compound	symmetry	system	functional	result
Ta2NbSi	I-4	-	GGA-PBE	E_f -0.41 eV per atom
LiMgCo2H6	P4/mmm	no spin	r²SCAN	E_f -0.21 eV per atom
Co(OH)2 (cobalt hydroxide)	Fdd2	-	r²SCAN	magnetic moment per atom 0.00 μ_B/atom
MgRh2In	Fm-3m	-	r²SCAN	shear modulus 79 GPa; Young's modulus 204 GPa